Calculated properties

According to HSE03, GaZnCoCu in F-43m, cubic has a magnetic moment of 0.4 μB/atom. According to PET-MAD-S 1.6+D3(BJ) (machine-learned potential), 1T-hafnium diselenide in P-3m1, trigonal (uniaxially strained by -1.5% along [11-20], zero transverse strain) has an energy relative to the unstrained cell of 2.161 meV/atom and a uniaxial stress, positive in tension of -1.852 GPa.